When ScSb3Se4Te2 [Cm, monoclinic] is calculated with rev-vdW-DF2, the heat of formation is -0.58 eV atom⁻¹.
We ran LDA on Co4Pd [P-3m1, trigonal] (remark: doubtful: it includes the strain energy of another functional's geometry) and found that its heat of formation is 0.10 eV atom⁻¹.
When YScSb2 [Pmmn, orthorhombic] is calculated with GGA-PBEsol, the heat of formation is -1.08 eV atom⁻¹.
When SrLaAu3 [Cmcm, orthorhombic] is calculated with vdW-DF3-opt1 (remark: doubtful: it includes the strain energy of another functional's geometry), the heat of formation is -0.79 eV atom⁻¹.
When Ca2Zn2PS2Cl [Imm2, orthorhombic] is calculated with GGA-PBEsol, the heat of formation is -1.13 eV atom⁻¹.
We ran GGA-PBEsol on ordered FeAsSb0.25P0.75 [Cm, monoclinic] and found that its heat of formation is -0.39 eV atom⁻¹.
When Ba3RuPd4Au4 [P2, monoclinic] is calculated with PET-OMat-S (machine-learned potential), the heat of formation is -0.38 eV atom⁻¹.
When KTlO [C2/m] is calculated with GGA-PBEsol, the heat of formation is -0.99 eV atom⁻¹.
We ran LDA on Cs3AlGa2Bi3H3 [R3, rhombohedral] (remark: doubtful: it includes the strain energy of another functional's geometry) and found that its heat of formation is -0.33 eV atom⁻¹.
We ran HSE on OsGa2 [Fddd, orthorhombic] (remark: doubtful: it includes the strain energy of another functional's geometry) and found that its heat of formation is -0.31 eV atom⁻¹.
We ran optB88-vdW on Ta5Ni8 [R-3m, rhombohedral] (remark: doubtful: it includes the strain energy of another functional's geometry) and found that its heat of formation is -0.26 eV atom⁻¹.
When CaCu2Al [P6_3/mmc, hexagonal] is calculated with HSE (remark: doubtful: it includes the strain energy of another functional's geometry), the heat of formation is -0.25 eV atom⁻¹.
When Rb3KNa2Li2Te4 [Fmm2] is calculated with HSE, the heat of formation is -1.14 eV atom⁻¹.
When ordered In0.25Ga0.75S [Cm, monoclinic] is calculated with r2SCAN+D3(BJ) (remark: doubtful: it includes the strain energy of another functional's geometry), the heat of formation is -0.78 eV atom⁻¹.
When Cu3In [P6_3/mmc, hexagonal] is calculated with SevenNet-l3i5 (machine-learned potential), the heat of formation is -0.01 eV atom⁻¹.
We ran PET-OMat-S (machine-learned potential) on ordered Hf0.625Ti0.375C [C2/m, monoclinic] and found that its heat of formation is -0.42 eV atom⁻¹.
We ran SCAN on PdPt3Te5Se3 [R3] (remark: doubtful: it includes the strain energy of another functional's geometry) and found that its heat of formation is -0.32 eV atom⁻¹.
When Hf3NiC [Cmcm] is calculated with r²SCAN, the heat of formation is -0.68 eV atom⁻¹.
When Zr2Ru3PdSi3 [Amm2, orthorhombic] is calculated with HSE (remark: doubtful: it includes the strain energy of another functional's geometry), the heat of formation is -0.90 eV atom⁻¹.
When KTiS2 [R3m] is calculated with LDA (remark: doubtful: it includes the strain energy of another functional's geometry), the heat of formation is -1.51 eV atom⁻¹.
We ran mBEEF on MgCdZnTe3 [Cm, monoclinic] (remark: doubtful: it includes the strain energy of another functional's geometry) and found that its heat of formation is -0.69 eV atom⁻¹.
We ran GGA-PBEsol on HfSnO4 [Pnc2, orthorhombic] and found that its heat of formation is -2.69 eV atom⁻¹.
We ran PET-OMat-S (machine-learned potential) on SnPb5S3Se3 [Cm] and found that its heat of formation is -0.53 eV atom⁻¹.
When RuPt5Ag4Cu4 [P1, triclinic] is calculated with r²SCAN, the heat of formation is 0.02 eV atom⁻¹.
When ordered Ba0.5Sr0.5Ca2PSb [I4mm, tetragonal] is calculated with HSE, the heat of formation is -1.13 eV atom⁻¹.
When Mg2ZnN2 [I4/mmm, tetragonal] is calculated with r²SCAN, the heat of formation is -0.61 eV atom⁻¹.
We ran r2SCAN-L on MoSnSe4 [Pmmn, orthorhombic] (remark: doubtful: it includes the strain energy of another functional's geometry) and found that its heat of formation is -0.29 eV atom⁻¹.
We ran r²SCAN on MoPtPdNi [P4mm, tetragonal] and found that its heat of formation is -0.13 eV atom⁻¹.
We ran BEEF-vdW on ordered HgSn0.5Ge0.5As2 [I-4, tetragonal] and found that its heat of formation is 0.08 eV atom⁻¹.
We ran r2SCAN+SOC on BaGeAs [P-6m2, hexagonal] (remark: doubtful: it includes the strain energy of another functional's geometry) and found that its heat of formation is -0.74 eV atom⁻¹.
When Ni2Al5 [C2/c, monoclinic] is calculated with GGA-PBEsol, the heat of formation is -0.43 eV atom⁻¹.
When CsLiAg2Br4 [I222] is calculated with HSE, the heat of formation is -1.20 eV atom⁻¹.